Crystal	Symmetry	Theory	Remark	Maximum zone-center phonon frequency (no LO-TO splitting) [cm-1]
rhombohedral Al4TeSeS2	R3m, No. 160	r2SCAN+D3(BJ)	without LO-TO splitting	471